First-principles data

HSE06 hybrid DFT run on beta-trisilicon tetranitride, As on the N site (AsN), N sublattice position coordinated by 3 Si atoms, mean separation 1.74 Å, total spin magnetization 1 μB (charge state -1), 0 μB (charge state -2), metastable state of the -1 defect (remark: one charge is never the lowest (negative U); such values missed their lab check) finished: relaxation energy in charge state -1, from the equilibrium geometry of charge state -2 = 0.83 eV, HR factor, q = -1, starting at the q = -2 geometry = 20, effective phonon energy at charge -1, -1/-2 configuration coordinate = 35 meV, relaxation energy in charge state -2, from the equilibrium geometry of charge state -1 = 0.99 eV, HR factor, q = -2, starting at the q = -1 geometry = 22, effective phonon energy at charge -2, -1/-2 configuration coordinate = 39 meV
HISS run on 4H-SiC (P63mc), Au on Si's site, on the hexagonal site of Si, net spin 1 μB at charge -2 and 0 μB at charge -3 (remark: such values missed their lab check) finished: relaxation energy in charge state -2, from the equilibrium geometry of charge state -3 = 0.28 eV, HR factor, q = -2, starting at the q = -3 geometry = 4.6, effective phonon energy at charge -2, -2/-3 configuration coordinate = 50 meV, relaxation energy in charge state -3, from the equilibrium geometry of charge state -2 = 0.28 eV, HR factor, q = -3, starting at the q = -2 geometry = 4.5, effective phonon energy at charge -3, -2/-3 configuration coordinate = 52 meV
HISS run on monoclinic HfO2 (P21/c), Te on O's site, on the O site with 4 Hf neighbours at a mean 2.20 Å, net spin 0 μB at charge +4 and 1 μB at charge +3 (remark: it has rearranged away from the named sites; one charge is never the lowest (negative U); an unsure charge correction; such values missed their lab check) finished: relaxation energy in charge state +4, from the equilibrium geometry of charge state +3 = 1.72 eV, HR factor, q = +4, starting at the q = +3 geometry = 48, effective phonon energy at charge +4, +4/+3 configuration coordinate = 32 meV, relaxation energy in charge state +3, from the equilibrium geometry of charge state +4 = 1.55 eV, HR factor, q = +3, starting at the q = +4 geometry = 52, effective phonon energy at charge +3, +4/+3 configuration coordinate = 26 meV
HISS run on beta-Ga2O3 (C2/m), vacancy of O next to interstitial H, on the O site with 3 Ga neighbours at a mean 1.91 Å, net spin 1 μB at charge +2 and 0 μB at charge +1, in a metastable form at charge +1 (remark: one charge is never the lowest (negative U); the pair isn't bound at some charges; such values missed their lab check) finished: relaxation energy in charge state +2, from the equilibrium geometry of charge state +1 = 1.46 eV, HR factor, q = +2, starting at the q = +1 geometry = 48, effective phonon energy at charge +2, +2/+1 configuration coordinate = 26 meV, relaxation energy in charge state +1, from the equilibrium geometry of charge state +2 = 1.37 eV, HR factor, q = +1, starting at the q = +2 geometry = 45, effective phonon energy at charge +1, +2/+1 configuration coordinate = 26 meV
HISS run on alpha-aluminium oxide (R3̄c, No. 167), O self-interstitial (Oᵢ), total magnetic moment 0 μB for q = 0 and 1 μB for q = -1 (remark: one charge is never the lowest (negative U); from an extrapolated curve; such values missed their lab check) finished: relaxation energy in charge state -1, from the equilibrium geometry of charge state 0 = 5.14 eV, HR factor, q = -1, starting at the q = 0 geometry = 75
DD-r2SCAN run on sinoite (disilicon dinitride oxide), Sn on the Si site (SnSi), total magnetic moment 1 μB for q = -1 and 0 μB for q = -2 (remark: one charge is never the lowest (negative U); such values missed their lab check) finished: relaxation energy in charge state -1, from the equilibrium geometry of charge state -2 = 2.27 eV, relaxation energy in charge state -2, from the equilibrium geometry of charge state -1 = 1.98 eV
DD-r2SCAN run on monoclinic ZrO2 (P21/c), Os on Zr's site, net spin 1 μB at charge -3 and 0 μB at charge -4, in a metastable form at charge -3 (remark: one charge is never the lowest (negative U); such values missed their lab check) finished: relaxation energy in charge state -3, from the equilibrium geometry of charge state -4 = 0.93 eV, HR factor, q = -3, starting at the q = -4 geometry = 21, effective phonon energy at charge -3, -3/-4 configuration coordinate = 36 meV, relaxation energy in charge state -4, from the equilibrium geometry of charge state -3 = 0.92 eV, HR factor, q = -4, starting at the q = -3 geometry = 20, effective phonon energy at charge -4, -3/-4 configuration coordinate = 38 meV
HISS run on hexagonal lanthanum(III) oxide (P3̄m1, No. 164), Zr on the La site (ZrLa), total magnetic moment 1 μB for q = 0 and 0 μB for q = -1 (remark: such values missed their lab check) finished: relaxation energy in charge state 0, from the equilibrium geometry of charge state -1 = 0.90 eV, HR factor, q = 0, starting at the q = -1 geometry = 28, effective phonon energy at charge 0, 0/-1 configuration coordinate = 26 meV, relaxation energy in charge state -1, from the equilibrium geometry of charge state 0 = 0.77 eV, HR factor, q = -1, starting at the q = 0 geometry = 22, effective phonon energy at charge -1, 0/-1 configuration coordinate = 26 meV